Simulation summary

Al diffusion along the Σ9 (221)[1-10] symmetric tilt grain boundary in fcc Ir by r2SCAN meta-GGA (remark: this method missed its lab check) → ΔE for moving the solute from its most stable bulk Ir site to the segregation site (negative = downhill) -0.15 eV